When Sc substituting for Ti in ilmenite NiTiO3 in R-3 (1 in 8) is calculated with PBEsol (remark: not the ground state), the computed widest gap near the Fermi level is 0.591 eV and the computed gap between filled and empty levels is 0.000 eV. We ran TM on mercury replacing gallium (4-fold site) in tetragonal Sr2ZnGa3Al4 in P-4m2 (1/12 substitution) and found that its density of states within about 0.4 eV of the Fermi level is 0.268 states/eV per atom.